Computed values

* InGaZnO4 (amorphous), In atom (bonded to 6 O; 3.94 Å from the defect) at an O vacancy holding one H (charge -1; as H on metal; the missing O was bonded to 1 In, 1 Ga and 1 Zn; nearest metals Ga at 1.8 Å, Zn at 2.1 Å, In at 2.6 Å, Zn at 2.7 Å and Zn at 3.3 Å): DFT (r2SCAN) (remark: not checked against measurements; a learned potential made the glass; it may ionize in a larger cell; metals trap two of the electrons, and in HSE06 such forms are almost never as stable as charge +1; includes a lasting rearrangement of the glass; without the cell's charged background, about 0.2 eV higher per unit of positive charge; with the core hole its sign may differ) initial-state In 1s binding-energy shift (relative to its element's mean in the defect-free film) 0.29 eV, initial-state In 1s binding-energy shift (relative to the same atom without the defect) -0.14 eV